Simulation summary

| Formula | Symmetry | System | Functional | Remark | Result | measured |
|---|---|---|---|---|---|---|
| L11 NiCu(11$\bar{2}$0) slab | - | 7.5 Å slab | GGA-PBE | - | mean distance to the nearest neighbour 2.433 Å; distance between the film's outermost nuclei 6.241 Å; shortest distance between two atoms 2.375 Å | - |
| Ga$_2$Al$_3$As$_4$Sb(11$\bar{2}$0) slab | R3m | 8.1 Å slab | PBE+D4 | doubtful: it includes the strain energy of another functional's geometry | surface energy 0.8 J/m2 | - |
| VMo$_3$N$_4$ | P$\bar{3}$m1 | F replacing N (next to 6 Mo), 25% F-doped, under -1% (0001) epitaxial strain | GGA-PBEsol | - | lattice constant a 2.787 Å; mean distance from the doped site to its 6 nearest neighbours 2.497 Å | - |
| spinel lithium zinc niobate | - | neutral Li on the Nb site, simulation box of 28 atoms | GGA-PBEsol | - | net spin moment of the cell 3.999 μB; largest spin moment on one atom 0.865 μB | - |
| GaAlN2 | R3m | P substituting for N (next to 1 Al and 3 Ga), 1 in 14 | SevenNet-0 (machine-learned potential) | - | substitution energy 3.5 eV | - |
| WZrS4 | P-6m2 | neutral W interstitial, 24-atom cell | DFT-LDA | - | density of states within about 0.4 eV of the Fermi level 0.303 states/eV per atom | - |
| In$_2$GaAs$_2$Sb(100) slab | Imm2 | 8.6 Å slab | DFT-LDA | doubtful: it includes the strain energy of another functional's geometry | surface energy 0.6 J/m2 | - |
| TaW$_6$ | I4/mmm | - | GGA-PBE | - | density of states within about 0.4 eV of the Fermi level 0.406 states/eV per atom | - |
| Y$_4$AsO$_4$Cl | P2/m | N replacing O (site 1 of 2), doped with 12.5% nitrogen | GGA-PBE | doubtful | net spin moment of the cell 0.103 μB; largest spin moment on one atom 0.020 μB | - |
| CrAu$_3$(111) slab | Pm$\bar{3}$m | 9.3 Å slab | r²SCAN | - | work function 4.9 eV | - |
| W2SeTe3 | P3m1 | - | DFT-LDA | - | theoretical widest gap near the Fermi level 0.743 eV; theoretical gap between filled and empty levels 0.743 eV | - |
| Nb2Mo3 | C2/m | (100) surface, 19.4 Å film | r²SCAN | - | work function 4.0 eV | - |
| ordered HgS$_{0.5}$Te$_{0.5}$(11$\bar{2}$0) slab | R3m | 6.6 Å slab | DFT-LDA | - | ionization energy 5.4 eV | - |
| SnGeSiN$_4$ | Pm | neutral Sn-site vacancy (site 1 of 2), 28-atom supercell, elemental reference states | DFT-LDA | doubtful: it includes the strain energy of another functional's geometry | defect formation energy 7.3 eV | - |
| niobium disulfide | P6$_3$mc | two-dimensional (2D) nanosheet, 3-layer slab | GGA-PBEsol | - | theoretical band gap 0.0 eV | bulk NbS2 (2H, P63/mmc): band gap = 0 eV (a metal, no gap) |
| rutile germanium dioxide | - | neutral Ge-site vacancy, simulation box of 24 atoms | DFT-LDA | doubtful: the moment doesn't fit the electron count, so bands are partly filled on this k-mesh | net spin moment of the cell 3.656 μB; largest spin moment on one atom 0.355 μB | - |